1. SmIrSi3 (space group I4mm): DFT-r2SCAN interband ε2 (3 eV) 18, interband ε2 (5 eV) 8.4
2. TiRh2Pd (space group P4/mmm): DFT-r2SCAN interband ε2 (0.5 eV) 24, interband ε2 (0.75 eV) 46, interband ε2 (1 eV) 35, interband ε2 (1.25 eV) 33, interband ε2 (1.5 eV) 42, interband ε2 (2 eV) 45
3. hexagonal Zr-Pd-Au-Al compound ZrPdAuAl (space group P63mc, #186): DFT-r2SCAN interband ε2 (0.5 eV) 13, interband ε2 (0.75 eV) 26, interband ε2 (1 eV) 32, interband ε2 (1.25 eV) 20, interband ε2 (1.5 eV) 12, interband ε2 (2 eV) 14
4. Sc2CuAl (space group P4/mmm): DFT-r2SCAN interband ε2 (0.5 eV) 28, interband ε2 (0.75 eV) 24, interband ε2 (1 eV) 19, interband ε2 (1.25 eV) 20, interband ε2 (1.5 eV) 21, interband ε2 (2 eV) 20
5. Ti5TaCo4 (space group P4/mmm): DFT-r2SCAN interband ε2 (0.5 eV) 68, interband ε2 (0.75 eV) 40, interband ε2 (1 eV) 26, interband ε2 (1.25 eV) 22, interband ε2 (1.5 eV) 22, interband ε2 (2 eV) 20
6. rhombohedral SrHfSb2 (strontium hafnium antimonide) (space group R-3m, #166): r²SCAN+rVV10 interband ε2 (0.5 eV) 2.1, interband ε2 (0.75 eV) 2.9, interband ε2 (1 eV) 20, interband ε2 (1.25 eV) 21, interband ε2 (1.5 eV) 19, interband ε2 (2 eV) 9.4
7. trigonal Cs3CaIn2Br9 (cesium calcium indium bromide) (space group P-3m1, #164): r²SCAN+rVV10 interband ε2 (0.5 eV) 11, interband ε2 (0.75 eV) 8.4, interband ε2 (1 eV) 3.8, interband ε2 (1.25 eV) 1.6, interband ε2 (1.5 eV) 1.1, interband ε2 (2 eV) 0.85
8. orthorhombic Ni6ZnB2 (nickel zinc boride) (space group Immm, #71): DFT-r2SCAN interband ε2 (3 eV) 10, interband ε2 (5 eV) 6.9
9. orthorhombic Y-Rh-Ga compound Y3Rh2Ga9 (space group Immm, #71): DFT-r2SCAN interband ε2 (3 eV) 17, interband ε2 (5 eV) 11
10. tetragonal La-Mg-Ga compound La3MgGa2 (space group P4/mmm, #123): DFT-r2SCAN interband ε2 (3 eV) 10, interband ε2 (5 eV) 6.0
11. cubic Nb-V-Ru compound NbV2Ru (space group Fm-3m, #225): DFT-r2SCAN interband ε2 (0.5 eV) 75, interband ε2 (0.75 eV) 77, interband ε2 (1 eV) 84, interband ε2 (1.25 eV) 58, interband ε2 (1.5 eV) 38, interband ε2 (2 eV) 37
12. monoclinic Pd-Zn compound PdZn (space group C2/m, #12): DFT-r2SCAN interband ε2 (3 eV) 8.3, interband ε2 (5 eV) 6.4
13. SrAgIn (space group Pnma): DFT-r2SCAN interband ε2 (3 eV) 7.1, interband ε2 (5 eV) 3.0
14. orthorhombic Mg-Zn-Ga compound Mg6ZnGa5 (space group Cmmm, #65): DFT-r2SCAN interband ε2 (0.5 eV) 70, interband ε2 (0.75 eV) 23, interband ε2 (1 eV) 21, interband ε2 (1.25 eV) 34, interband ε2 (1.5 eV) 16, interband ε2 (2 eV) 15
15. orthorhombic Ca-Cu-Ga compound Ca2CuGa3 (space group Pmm2, #25): DFT-r2SCAN interband ε2 (3 eV) 8.5, interband ε2 (5 eV) 5.6
16. Sr2RhAu (space group P21/m): DFT-r2SCAN interband ε2 (0.5 eV) 32, interband ε2 (0.75 eV) 29, interband ε2 (1 eV) 30, interband ε2 (1.25 eV) 22, interband ε2 (1.5 eV) 19, interband ε2 (2 eV) 15
17. Ir2Cu3Zn3 (space group Pmmm): DFT-r2SCAN interband ε2 (3 eV) 15, interband ε2 (5 eV) 7.1
18. Y3SiTe2 (space group Immm): r²SCAN+rVV10 interband ε2 (0.5 eV) 2.8, interband ε2 (0.75 eV) 1.0, interband ε2 (1 eV) 1.0, interband ε2 (1.25 eV) 3.0, interband ε2 (1.5 eV) 5.0, interband ε2 (2 eV) 9.1
19. La2Pd4AlSi3 (space group P-4m2): DFT-r2SCAN interband ε2 (3 eV) 7.6, interband ε2 (5 eV) 7.3
20. orthorhombic Ca-Cu-Ga-Al compound CaCu2GaAl (space group Imm2, #44): DFT-r2SCAN interband ε2 (3 eV) 8.9, interband ε2 (5 eV) 5.7
21. tetragonal Sc-Ti-Cu-Al compound ScTiCu4Al2 (space group P4/mmm, #123): DFT-r2SCAN interband ε2 (0.5 eV) 35, interband ε2 (0.75 eV) 22, interband ε2 (1 eV) 22, interband ε2 (1.25 eV) 26, interband ε2 (1.5 eV) 21, interband ε2 (2 eV) 12
22. Zr2CSb (space group P63/mmc): DFT-r2SCAN interband ε2 (0.5 eV) 36, interband ε2 (0.75 eV) 35, interband ε2 (1 eV) 27, interband ε2 (1.25 eV) 24, interband ε2 (1.5 eV) 25, interband ε2 (2 eV) 16
23. orthorhombic La3Ni9Si2 (lanthanum nickel silicide) (space group Immm, #71): DFT-r2SCAN interband ε2 (3 eV) 12, interband ε2 (5 eV) 6.7
24. cubic Ca-Y-Pd-Ga compound CaYPdGa (space group F-43m, #216): DFT-r2SCAN interband ε2 (3 eV) 11, interband ε2 (5 eV) 7.1